F-43m BeTe(110) on R3m BaTiO3(11-20), fit 2; r2SCAN+rVV10; work of separation: 1.07 J/m²; shortest distance across: 1.54 Å; interface dipole: 1.63 eV
F-43m ZnS(110) on R-3m Bi2Te2S(0001); r2SCAN+rVV10; work of separation: 0.252 J/m²; shortest distance across: 3.36 Å; interface dipole: 0.201 eV
orthorhombic NbB(010)/hexagonal Ru(0001) interface; r2SCAN+rVV10; work of separation: 5.03 J/m²; shortest distance across: 2.45 Å; contact potential: -1.09 eV
Pmmn Cu3Al(100) on Fmmm Cs2P3(001); r2SCAN+rVV10 (remark: this method failed a lab check: work of separation); work of separation: 0.415 J/m²